{"formula": "hexagonal titanium dioxide (TiO2)", "sg": "P6222", "case": "-1% (10-10) biaxial strain", "xc": "optB88-vdW", "ΔE vs. the undeformed cell [meV per atom]": 1.062, "⟨σ∥⟩ (tension positive) [GPa]": -0.793}
{"formula": "SiSn", "sg": "C2/c", "case": "+0.5% biaxial strain in the (001) plane", "xc": "MACE-MPA-0 (machine-learned potential)", "ΔE vs. the undeformed cell [meV per atom]": 0.310, "⟨σ∥⟩ (tension positive) [GPa]": 0.364}
{"formula": "α-boron suboxide", "case": "-1.6% strain applied along the [1-100] axis", "xc": "r²SCAN+rVV10", "ΔE vs. the undeformed cell [meV per atom]": 3.553, "tension-positive uniaxial stress [GPa]": -9.454}
{"formula": "tetragonal InN3Sc2", "sg": "I4/mmm", "case": "biaxially strained by -1.5% in the (001) plane, cell otherwise fixed", "xc": "PET-MAD-S 1.6 (machine-learned potential)", "ΔE vs. the undeformed cell [meV per atom]": 7.933, "⟨σ∥⟩ (tension positive) [GPa]": -7.542}
{"formula": "SnSiGe2", "sg": "R3m", "case": "-1% biaxial strain in the (10-10) plane", "xc": "PET-OMAD-S (machine-learned potential)", "ΔE vs. the undeformed cell [meV per atom]": 1.692, "⟨σ∥⟩ (tension positive) [GPa]": -1.123}
{"formula": "trigonal AsClMg2", "sg": "P3m1", "case": "+1.2% (0001) biaxial strain", "xc": "MACE-MPA-0+D3(BJ) (machine-learned potential)", "ΔE vs. the undeformed cell [meV per atom]": 2.106, "⟨σ∥⟩ (tension positive) [GPa]": 1.208}
{"formula": "GeSSe", "case": "sheet, +1.5% biaxial strain in its plane", "xc": "PBE+D3(BJ)", "ΔE vs. the undeformed cell [meV per atom]": 4.962, "avg. in-plane σ2D (tension > 0) [N/m]": 1.485}
{"formula": "monoclinic Cl8HfZr", "sg": "P2", "case": "+1% (100) biaxial strain", "xc": "DFT (LDA)", "ΔE vs. the undeformed cell [meV per atom]": 0.527, "⟨σ∥⟩ (tension positive) [GPa]": 0.331}
{"formula": "orthorhombic Ca3CdF8", "sg": "Cmmm", "case": "-3% strain applied along the [001] axis", "xc": "SevenNet-l3i5 (machine-learned potential)", "ΔE vs. the undeformed cell [meV per atom]": 3.201, "tension-positive uniaxial stress [GPa]": -2.452}
{"formula": "trigonal Bi3GeSbTe7", "sg": "P3m1", "case": "-2.4% strain applied along the [11-20] axis", "xc": "rev-vdW-DF2", "ΔE vs. the undeformed cell [meV per atom]": 3.201, "tension-positive uniaxial stress [GPa]": -1.294}
{"formula": "monoclinic CdS3SeZn3", "sg": "Pm", "case": "+1.5% (001) biaxial strain", "xc": "PET-MAD-S 1.6 (machine-learned potential)", "ΔE vs. the undeformed cell [meV per atom]": 3.358, "⟨σ∥⟩ (tension positive) [GPa]": 1.639}
{"formula": "Cd2TeSe", "sg": "Cm", "case": "+3% uniaxial strain along [010]", "xc": "PET-MAD-S 1.6 (machine-learned potential)", "ΔE vs. the undeformed cell [meV per atom]": 3.220, "tension-positive uniaxial stress [GPa]": 1.099}
{"formula": "monoclinic IrSi8Ti4W3", "sg": "Pm", "case": "+1% strain applied along the [010] axis", "xc": "PET-MAD-S 1.6 (machine-learned potential)", "remark": "doubtful: it relaxed to a cell whose proportions differ from the given one's by over 8%", "ΔE vs. the undeformed cell [meV per atom]": 0.364, "tension-positive uniaxial stress [GPa]": 0.692}
{"formula": "hexagonal close-packed aluminum", "case": "+1.5% shear, axes [1-100] and [11-20]", "xc": "DFT (LDA)", "ΔE vs. the undeformed cell [meV per atom]": 0.144, "τ [GPa]": 0.318}
{"formula": "monoclinic AgAuTe4", "sg": "P2/c", "case": "-1.5% (100) biaxial strain", "xc": "PBE+D3(BJ)", "remark": "doubtful", "ΔE vs. the undeformed cell [meV per atom]": 3.108}
{"formula": "3C-SiC", "sg": "F-43m", "case": "+2% biaxial strain in the (001) plane", "xc": "PBE+D3(BJ)", "ΔE vs. the undeformed cell [meV per atom]": 10.69, "⟨σ∥⟩ (tension positive) [GPa]": 8.095}
{"formula": "monoclinic MgMnSeTe", "sg": "Pm", "case": "+1% strain applied along the [001] axis", "xc": "PET-OMat-S (machine-learned potential)", "ΔE vs. the undeformed cell [meV per atom]": 0.524, "tension-positive uniaxial stress [GPa]": 0.702}
{"formula": "monoclinic Ge4Si3Sn", "sg": "Cm", "case": "+0.8% (001) biaxial strain", "xc": "DFT-PBE", "ΔE vs. the undeformed cell [meV per atom]": 1.324, "⟨σ∥⟩ (tension positive) [GPa]": 1.191}
{"formula": "Si2CGe", "sg": "R3m", "case": "+0.5% uniaxial strain along [0001]", "xc": "MACE-MPA-0 (machine-learned potential)", "remark": "doubtful: it relaxed to a cell whose proportions differ from the given one's by over 8%", "ΔE vs. the undeformed cell [meV per atom]": 0.112, "tension-positive uniaxial stress [GPa]": 0.446}
{"formula": "rhombohedral GaIn3O6", "sg": "R3", "case": "-0.8% (0001) biaxial strain", "xc": "DFT-PBEsol", "ΔE vs. the undeformed cell [meV per atom]": 1.836, "⟨σ∥⟩ (tension positive) [GPa]": -2.781}
{"formula": "rhombohedral KO2Sc", "sg": "R-3m", "case": "+1.5% strain applied along the [1-100] axis", "xc": "DFT (LDA)", "ΔE vs. the undeformed cell [meV per atom]": 1.980, "tension-positive uniaxial stress [GPa]": 3.262}
{"formula": "tetragonal Co3FeMnNi3", "sg": "P4mm", "case": "+0.75% (001) biaxial strain", "xc": "SevenNet-l3i5 (machine-learned potential)", "ΔE vs. the undeformed cell [meV per atom]": 0.609, "⟨σ∥⟩ (tension positive) [GPa]": 1.159}
{"formula": "rhombohedral Al6GaP7", "sg": "R3m", "case": "+3% strain applied along the [1-100] axis", "xc": "DFT-PBEsol", "ΔE vs. the undeformed cell [meV per atom]": 7.042, "tension-positive uniaxial stress [GPa]": 3.740}
{"formula": "monoclinic IrNi3Si4", "sg": "Pm", "case": "+1% (100) biaxial strain", "xc": "DFT-PBE", "remark": "doubtful", "ΔE vs. the undeformed cell [meV per atom]": 1.600}
{"formula": "cubic AlCLa3", "sg": "Pm-3m", "case": "+3.6% shear, axes [110] and [001]", "xc": "SevenNet-l3i5 (machine-learned potential)", "ΔE vs. the undeformed cell [meV per atom]": 2.522, "τ [GPa]": 0.795}
{"formula": "orthorhombic GeO4Si", "sg": "C2221", "case": "+2% axial strain along [001] at fixed cross-section", "xc": "PET-OMat-S (machine-learned potential)", "ΔE vs. the undeformed cell [meV per atom]": 0.758, "tension-positive uniaxial stress [GPa]": 0.827}
{"formula": "orthorhombic InNi2Sb", "sg": "Pmn21", "case": "-1.5% strain applied along the [001] axis", "xc": "CHGNet 0.3.0 (machine-learned potential)", "ΔE vs. the undeformed cell [meV per atom]": 0.298, "tension-positive uniaxial stress [GPa]": -0.398}
{"formula": "hexagonal MoTe4W", "sg": "P-6m2", "case": "+1.2% shear, axes [1-100] and [0001]", "xc": "rev-vdW-DF2", "ΔE vs. the undeformed cell [meV per atom]": 0.241, "τ [GPa]": 0.253}
{"formula": "InCuGa2O4", "sg": "P-6m2", "case": "-0.8% biaxial strain in the (10-10) plane", "xc": "MACE-MPA-0+D3(BJ) (machine-learned potential)", "ΔE vs. the undeformed cell [meV per atom]": 1.555, "⟨σ∥⟩ (tension positive) [GPa]": -2.618}
{"formula": "orthorhombic Fe3Ni8Pt", "sg": "Pmmm", "case": "+1.5% (001) biaxial strain", "xc": "EAM (force field)", "ΔE vs. the undeformed cell [meV per atom]": 2.021, "⟨σ∥⟩ (tension positive) [GPa]": 1.742}
{"formula": "Cs2PbSnI6", "sg": "P4/m", "case": "-1% biaxial strain in the (001) plane", "xc": "PET-OMAD-S (machine-learned potential)", "ΔE vs. the undeformed cell [meV per atom]": 0.945, "⟨σ∥⟩ (tension positive) [GPa]": -0.335}
{"formula": "α-lithium aluminate", "case": "+1% (0001) biaxial strain", "xc": "SevenNet-0 (machine-learned potential)", "ΔE vs. the undeformed cell [meV per atom]": 2.138, "⟨σ∥⟩ (tension positive) [GPa]": 4.032}